{"formula": "amorphous In-Ga-Zn oxide (In:Ga:Zn = 1:4:1)", "case": "Ga atom (bonded to 5 O at 1.84 to 2.04 Å), defect-free, quenched sample 1", "xc": "LAK on r²SCAN geometries", "remark": "such values missed their lab check; a learned potential made the glass", "quadrupole interaction constant C_Q of the ⁷¹Ga nucleus [MHz]": 24.3}
{"formula": "disilicon dinitride oxide", "sg": "Cmc2_1, orthorhombic", "case": "carbon replacing nitrogen adjacent to hydrogen at an interstitial site, charge -1, spin 1/2, about C1 symmetry, nucleus: Si with 1 O at 1.63 Å, 2 N at 1.73 to 1.75 Å and 1 C at 1.77 Å, 2.65 Å from the atom with the most spin", "xc": "PBEsol on HSE06 geometries", "remark": "this charge is never the stable one; the isotropic part lacks core polarization", "isotropic hyperfine constant a(²⁹Si) [MHz]": 4.83, "²⁹Si anisotropic hyperfine parameter b (with A∥ = a + 2b) [MHz]": -2.64}
{"formula": "SiClN(C(CH3)(NCH3))(CH3)* → SiN(C(CH3)(NCH3))(CH3)* + Cl* on the Co/Si-terminated CoSi(100) surface", "xc": "harmonic transition-state theory on optB88-vdW//rev-vdW-DF2", "remark": "the same calculation in rev-vdW-DF2 missed its lab check on barriers", "log10 of the forward rate constant in s⁻¹ at 200 °C": 10.5, "log10 of the forward rate constant in s⁻¹ at 300 °C": 11.0, "log10 of the forward rate constant in s⁻¹ at 400 °C": 11.3, "log10 of the backward rate constant in site⁻¹ s⁻¹ at 300 °C and unit coverages": 13.1}
{"formula": "Nb2C", "sg": "Pnma", "case": "r2SCAN structure, axes b < c < a", "xc": "DFT-r2SCAN", "specific Sharvin conductance, (001) plane [×10¹⁵ S/m²]": 0.218, "specific Sharvin conductance, (100) plane [×10¹⁵ S/m²]": 0.174, "specific Sharvin conductance, (010) plane [×10¹⁵ S/m²]": 0.177, "specific Sharvin conductance, (110) plane [×10¹⁵ S/m²]": 0.178, "specific Sharvin conductance, (101) plane [×10¹⁵ S/m²]": 0.213, "specific Sharvin conductance, (011) plane [×10¹⁵ S/m²]": 0.191}
{"formula": "reaction ZrOBr(g) + e⁻ → ZrBr(g) + O⁻(g)", "xc": "B2GP-PLYP-D3(BJ)//ωB97X-D3(BJ)", "remark": "not checked against measurements; a ground state's spin is unsure", "thermochemical threshold Eth(0 K) [eV]": 6.68}
{"formula": "substitutional chlorine impurity (Cl_O) in amorphous In-Ga-Zn-O of composition In:Ga:Zn = 5:1:6", "case": "at an O site originally bonded to Zn at 1.90 Å, Zn at 1.93 Å, In at 2.09 Å, Fermi level at the conduction band minimum, against ½Cl2 and ½O2", "xc": "DFT-HSE06", "remark": "a learned potential made the glass; not checked against measurements; one site in one model; includes a lasting rearrangement of the glass", "E^f (q = +1) [eV]": 0.98}
{"formula": "wz-AlN:Be,Hf with 25% Be and 25% Hf as percentages of all cation sites", "case": "stress-free, one quasi-random Al24Be12Hf12N48 cell, single domain", "xc": "DFT-r2SCAN", "remark": "not checked against measurements", "piezoelectric coefficient e33 [C m⁻²]": 3.00, "piezoelectric coefficient e31 [C m⁻²]": -0.47, "piezoelectric coefficient e15 [C m⁻²]": 0.01, "effective thin-film piezoelectric coefficient e31,f [C m⁻²]": -1.95}
{"formula": "aqueous Si–N bond cleavage in Si(NH2)3-NHSiH3 (Si3N4 cluster model) by H2O with the assistance of H2SO4", "case": "3 further explicit waters, etchant at 1 mol/L, its parts already together, an alternative to the lowest path found, associative path", "xc": "r²SCAN-D4/SMD//B3LYP-D4", "remark": "this method missed its lab check; rough, as a constrained structure stands in for a saddle; ωB97M-V's Si-N barriers are far below those from measured etch rates", "Δ‡G at 25 °C (greatest increase from the reactants or any preceding local minimum) [kJ/mol]": 48.0}
{"formula": "InGaZnO4 in the amorphous state", "case": "Ga atom (bonded to 5 O; 3.37 Å from the defect) at interstitial H (charge -1; as a hydroxyl; nearest metals Zn at 2.4 Å, Ga at 2.7 Å, In at 2.8 Å, In at 2.9 Å and Zn at 3.3 Å)", "xc": "HSE06 on r²SCAN geometries", "remark": "such values missed their lab check; a learned potential made the glass; metals trap two of the electrons, and in HSE06 such forms are almost never as stable as charge +1; includes a lasting rearrangement of the glass", "quadrupole interaction constant C_Q of the ⁷¹Ga nucleus [MHz]": 14.3}
{"formula": "thermal ALD of Al3Ta on Al-terminated Al3Ta(110) from Ta(CH3O)5, then AlI3, then H2", "case": "doses: 10 Pa for 2 s then 100 Pa for 10 s then 100 Pa for 10 s, with 5 s purges", "xc": "a mean-field microkinetic model on rev-vdW-DF2 (worse than guessing on published processes)", "remark": "this model missed its lab check; the model has no sink for the precursor's carbon, so any that stays limits growth; saturation is unsure, as dense layers rebuild the surface; no growth of Al3Ta, with solid Al2O3 favoured; that may be false, as this functional puts deposition too far uphill; not yet steady", "net growth per cycle of aluminum at a deposition temperature of 400 °C [atoms/nm²]": 0.00, "net growth per cycle of tantalum at a deposition temperature of 400 °C [atoms/nm²]": 0.00}
{"formula": "β-PbF2(111)", "case": "reaction Pb* + F* + CH4(g) → Pb(CH3)* + HF(g) at a top Pb atom (originally bonded to 7 F), 1.35 nm² cell", "xc": "RPBE//r²SCAN+rVV10", "remark": "not checked against measurements", "reaction energy of the ligand uptake step [eV]": 4.05}
{"formula": "Y2Si2O7 in the amorphous state", "case": "reaction Si-O + H2O → Si-OH + H-O of one molecule with one Si-O bond, at one 1.7 Å bond picked for a low product, with the attacked Si bonded to 4 O, and the leaving O to 2 Si and 1 Y at angles of 128° and 139° to the bond, before the molecule comes", "xc": "r²SCAN+rVV10", "remark": "a learned potential made the glass", "Bader charge on the attacked Si atom [e]": 3.22, "QTAIM charge of the leaving O atom [e]": -1.65}
{"formula": "H_i in a-In-Ga-Zn-O (In:Ga:Zn = 2:2:1)", "case": "mean over O sites bonded to 2 In + 2 Ga", "xc": "DFT-r2SCAN", "remark": "a learned potential made the glass; not checked against measurements", "energy relative to the average O site, charge +1 [eV]": 0.23}
{"formula": "(001)Si/HfSiO4 structure", "case": "O atom (bonded to 1 Si at 1.64 Å and 2 Hf at 2.09 to 2.31 Å; 1.0 Å into the amorphous HfSiO4 from the interface) in a stack", "xc": "r²SCAN ΔSCF on HSE06 geometries", "remark": "atoms' shifts narrowly missed their lab check; one small model of the interface", "O 1s BE shift (reference: mean peak position inside the amorphous HfSiO4 film) [eV]": -0.14}
{"formula": "a-SiOₓ (x = 1.75, Si40O70 model)", "case": "reaction Si-O + H2O → Si-OH + H-O of one molecule with one Si-O bond, at the bond with the lowest transition state found", "xc": "r²SCAN+rVV10", "remark": "barely checked against measurements; the glass is a bond-switching model; probably about 0.2 eV too low, to judge by coupled cluster on molecules", "barrier to reaction from the molecule's energetically most favourable state beside the bond [eV]": 0.84}
{"formula": "reaction MoO(NH3)(OH)* → MoO2(NH3)* + H* on β-Mo2N(001)", "xc": "non-spin-polarized r²SCAN+rVV10//rev-vdW-DF2 in VASP", "remark": "the same calculation in rev-vdW-DF2 missed its lab check; these minima needn't be the lowest", "Ea (forward, from the last local minimum before the TS) [eV]": 0.852, "transition-state energy relative to the local minimum just after it on the reaction path [eV]": 1.420}